- Co2IrZn [P4/mmm]: HSE06 hybrid DFT calculated E_g 0.00 eV
- Ni₂CuAl [P4/mmm, no. 123]: DFT (PBEsol) direction-averaged ρλ 18.56 10⁻¹⁶ Ω m², resistivity–mean free path product in the basal plane 23.23 10⁻¹⁶ Ω m², bulk resistivity × MFP, c direction 13.24 10⁻¹⁶ Ω m², polycrystalline Poisson's ratio ν (Hill average) 0.292, longitudinal wave speed c_L in a polycrystal 6.339 km/s, shear sound speed (polycrystalline) 3.437 km/s
- LiCaBN₂ [I-4m2, no. 119]: DFT (PBEsol) electron effective mass m* 0.54 m₀
- GaAlTe₃ [R32, no. 155]: HSE06 hybrid DFT calculated E_g 0.00 eV
- Y₃InS₆ [R3, no. 146]: r2SCAN meta-GGA hole effective mass (harmonic mean over directions) 0.779 m₀
- CsLiSe [P-6m2, no. 187]: DFT-LDA electron effective mass m* 0.28 m₀
- selenium monosulfide (SeS) [P1, no. 1]: HSE06+D3 volume per atom 29.0 Å³ per atom
- ZnIn₃AsTe₄ [P1, no. 1]: HISS volume per atom 32.4 Å³ per atom
- ScAlN₂ [P-4m2, no. 115], under 2 GPa pressure: r2SCAN meta-GGA minimum optical phonon frequency ω_min at the Γ point (imaginary modes negative) 280.7 cm^-1, isotropic average of the lattice thermal conductivity tensor at 300 K 94.32 W/(m·K), κ_L perpendicular to c at 300 K 109.9 W/(m·K), c-axis lattice thermal conductivity at 300 K 63.16 W/(m·K), directionally averaged lattice thermal conductivity at 300 K without isotope scattering 94.40 W/(m·K)
- Ag₂Au₂TeSe [Cmm2, no. 35]: rVV10 Θ_D (elastic) 128.0 K
- InAlPAs [Pmm2, no. 25], (010) in-plane biaxial strain of -2.4%: DFT-LDA E_strained − E_unstrained 12.46 meV/atom, average in-plane stress (σ_xx + σ_yy)/2 (tensile > 0) -3.474 GPa
- Ga₇P₂As₃Sb₂ [R3m, no. 160]: r2SCAN meta-GGA minimum optical phonon frequency ω_min at the Γ point (imaginary modes negative) 33.38 cm^-1, isotropic average of the lattice thermal conductivity tensor at 300 K 19.70 W/(m·K), κ_L perpendicular to c at 300 K 22.98 W/(m·K), directionally averaged lattice thermal conductivity at 300 K without isotope scattering 20.12 W/(m·K)
- Ba3CaMg2 [P4/mmm]: MACE-MPA-0 (machine-learned potential) volume per atom 44.4 Å³ per atom
- NbCu₂ [P6/mmm, no. 191], constrained to the NbAu₂ lattice: WC density of states within about 0.2 eV of the Fermi energy 0.422 states/eV per atom, avg. Fermi velocity v_F 3.833 10⁵ m/s
- manganese disulfide (MnS₂) [R-3m, no. 166], (0001) in-plane biaxial strain of +1.2%: rVV10 minimum optical phonon frequency ω_min at the Γ point (imaginary modes negative) 241.3 cm^-1
- Zr2NbTe2 [I4/mmm]: HSE06+D3(BJ) volume per atom 22.0 Å³ per atom
- MoMnFeAl [P4mm]: SevenNet-0 (machine-learned potential) E_f -0.24 eV atom⁻¹
- LaPtIrGe2 [I-4m2]: r2SCAN meta-GGA mass density 11.82 g/cc, average nearest-neighbour interatomic distance 2.656 angstrom, lattice parameter a 4.188 angstrom, lattice parameter c 10.76 angstrom, Pt-site bond length averaged over the 4 nearest neighbours 2.512 angstrom
- K₂AuCoO₄ [Pm, no. 6]: r2SCANh calculated E_g 3.26 eV
- Cr2Fe [P-3m1], at 2.5 GPa: r2SCAN meta-GGA (remark: doubtful) lattice parameter a 4.079 angstrom, lattice parameter c 4.980 angstrom, mass density 7.398 g/cc, average nearest-neighbour interatomic distance 2.489 angstrom, Cr-site bond length averaged over the 8 nearest neighbours 2.495 angstrom
- MgHf2In3 [P4/mmm]: HSE06 hybrid DFT density of states within about 0.4 eV of the Fermi energy 0.392 states/eV per atom
- B₃PAsSb [Imm2, no. 44]: PET-MAD-S 1.6 (machine-learned potential) (remark: without LO-TO splitting) highest Γ-point phonon frequency 741 cm^-1
- HfZrS3Te [P3m1], +1.5% biaxial strain in the (0001) plane: r2SCAN+D3(BJ) minimum optical phonon frequency ω_min at the Γ point (imaginary modes negative) 24.45 cm^-1
- LiCu2VS3Se [Cm]: AM05 enthalpy of mixing ΔH_mix from the R3m end members Cu₃VS₃Se and Li₃VS₃Se -6.208 meV/atom